DFT results

bare (100) surface of MgO, etch step *MgF + HF(g) → *MgF-F + H (on 1 O) (HF splitting its H-F bond; once the site has reacted with 1 HF), cell area 1.41 nm²
functional: HSE06-D3(BJ)//r2SCAN+rVV10
remark: not checked against measurements; a lower path may exist; the product isn't quite the equation's; the saddle may be that of another motion
reverse barrier (from the adsorbed state): 0.60 eV

ZnGaInO4 [P2/m, #10], point defect W_In, cations ordered, energetically most favourable configuration at each charge
functional: DFT (r2SCAN)
remark: not checked against measurements
V_rel (q = +1, EF = VBM): -0.2 Å3
Ω_rel for q = +1 with EF at the conduction-band minimum: 2.9 Å3

SiPh(OMe)3 adsorbed on amorphous SiO2 with 4.1 Si-CH3 per nm², molecularly adsorbed at 0.69 per nm²
functional: rev-vdW-DF2//r2SCAN+rVV10
remark: not checked against measurements; one small patch, and a learned potential made the glass
E_ads (negative for stable adsorption): -0.78 eV

H-covered Si(100)-(2×1) at 1 ML (one H per dimer atom), reaction Si-H* + Hf(MeCp)2Me(OMe) → Si-Hf(MeCp)2(OMe)* + CH4 (ligand exchange on a hydrogen-ended surface), 1.18 nm² supercell
functional: rev-vdW-DF2//r2SCAN+rVV10
remark: not checked against measurements
forward reaction barrier from the adsorbed state: 1.27 eV
transition-state energy relative to the separated reactants: 0.65 eV
reverse barrier from the adsorbed products: 1.22 eV

Al3Ti [I4/mmm, #139], magnesium diffusing by the vacancy mechanism, substitutional on the Al site, paired with V_Al
functional: DFT (r2SCAN)
remark: this method missed its lab check; an upper bound
extrinsic diffusion activation energy (fixed vacancy concentration): 0.98 eV

bare TiN(100) surface, ZrCl4 adsorbed, surface cell area 1.16 nm²
functional: transition-state theory on r2SCAN+rVV10
remark: not checked against measurements
Arrhenius activation energy for molecular desorption (250 °C): 3.75 eV
log10 of the frequency factor for molecular desorption in s⁻¹ at 250 °C: 18.5
log10 k_des (k_des in s⁻¹) for desorption of the intact molecule at 150 °C: -26.2
log10 k_des (k_des in s⁻¹) for desorption of the intact molecule at 250 °C: -17.6
log10 k_des (k_des in s⁻¹) for desorption of the intact molecule at 350 °C: -11.9
log10 k_des (k_des in s⁻¹) for desorption of the intact molecule at 450 °C: -7.7

ZnMe2 adsorbed on fluorinated monoclinic HfO2(-111), with 18.3 F per nm², molecularly adsorbed at 0.76 per nm²
functional: r2SCAN+rVV10
remark: the surface is metastable, as it has a lower form
minimum non-bonding separation of adsorbate Zn from surface F: 2.89 Å
largest change in d(Zn–C) from the free to the adsorbed molecule: 0.011 Å

amorphous MoO3 with 4.1 OH per nm² (a model of molybdenum's native oxide), reaction O-H* + MoCp2H2 → O-MoH(C5H5)2* + H2 (MoCp2H2 = bis(cyclopentadienyl)dihydridomolybdenum), 1.46 nm² cell
functional: r2SCAN+rVV10
remark: one patch of a glass that a learned potential made
r(Mo–O) for the bond formed, product structure: 1.93 Å

single Si vacancy at the mixed Ru/Si-terminated RuSi(110) surface (CsCl type), unreconstructed surface
functional: DFT (r2SCAN)
remark: not checked against measurements
effective formation energy E_f,eff at T = 300 °C, referenced to the stoichiometric bulk: 2.46 eV

polar orthorhombic (Pca21) HfO2 with Mg on 3.12% of the cation sites and compensating vacancies on 1.56% of the O sites, (111) film at 0% biaxial strain, one quasi-random Hf31MgO63 cell, single domain, axis 1 the long one and 3 along the polarization as counted from fluorite
functional: DFT (LDA)
remark: not checked against measurements
d33,f (clamped film, out-of-plane): -1.18 pm/V

surface reaction H2* + Br* → HBr* + H* on the Si-terminated tetragonal MoSi2(112) surface
functional: rev-vdW-DF2
remark: not checked against measurements
energy change of the surface reaction, each species adsorbed on its own: 0.80 eV

the reaction Ir(acac)(CO)2* + O* → Ir(CO)2* + CH3C(O)2CHC(CH3)O* on Ir(211), acac: acetylacetonate
functional: rev-vdW-DF2
remark: the saddle is only one stage's, and another may be higher; DFT didn't follow the whole path; the saddle is mainly another motion than the bond's breaking
dTS(Ir-O), breaking bond: 2.46 Å
dTS(C-O), forming bond: 1.41 Å
absolute value of the transition-state imaginary frequency, frozen slab: 110 cm⁻¹
net atomic Bader charges summed over the adsorbate in the transition state: -1.22 e
ZPVE correction to the forward barrier height: 0.00 eV

*SiHCl2 → *SiCl2 + *H over Mo(321)
functional: r2SCAN+rVV10//rev-vdW-DF2
remark: the same calculation in rev-vdW-DF2 missed its lab check; a reactant or product has no intact minimum; further bonds break past the saddle
activation energy (Ea) relative to the adsorbed reactant state: 0.11 eV

OH-terminated disordered RuO2 layer on Ru(0001) at 3.8 OH/nm², modelling native ruthenium oxide, reaction O-H* + MoF6 → O-MoF5* + HF, surface cell area 1.57 nm²
functional: rev-vdW-DF2//r2SCAN+rVV10
remark: not checked against measurements; a structure isn't fully relaxed; its electronic state is in doubt; one patch of a glass that a learned potential made; the reference surface relaxed to a lower form
reaction energy before product desorption, relative to the separated reactants: -1.16 eV
overall energy change of reaction from isolated reactants to isolated products: -0.53 eV

gas-phase DI channel e⁻ + LuOF → 2e⁻ + LuF⁺ + O
functional: r2SCAN-D4//ωB97X-D3(BJ)
remark: not checked against measurements
thermochemical onset at 0 K: 12.55 eV

formation of AlH* and N(CH3)3* from AlH(N(CH3)3)* on the Al3Ta(110) surface terminated by Al atoms
functional: RPBE//rev-vdW-DF2
activation energy (Ea) relative to the adsorbed reactant state: 0.57 eV